Task: estimate the LDA result for the ZrN/HfO2 (1.8 nm)/SiO2 (0.7 nm) stack with 1 Al in the cap plane, 3 vacancies in the oxygen plane and 4 vacancies in the contact plane.
Answer: threshold voltage 0.289 V, log10 of the gate leakage -3.84 A/cm², channel charge 6.20 10¹²/cm², effective work function 4.49 eV and work of separation 9.60 J/m²

Task: estimate the r2SCAN result for TiN/HfO2 (1.9 nm)/SiO2 (0.7 nm) gate stack with 2 N in the oxygen plane and 2 Al plus 2 Ga in the contact plane.
Answer: threshold voltage -0.948 V, channel charge 27.3 10¹²/cm² and effective work function 3.26 eV